Computed values

| formula | symmetry | method | density [g/cm³] | mean distance to the nearest neighbour [Å] | lattice constant a [Å] | mean distance from the Ti site to its 6 nearest neighbours [Å] |
|---|---|---|---|---|---|---|
| Bi1 O3 Ti1 | Pm-3m | DFT (PBEsol) | 8.392 | 2.123 | 3.922 | 1.961 |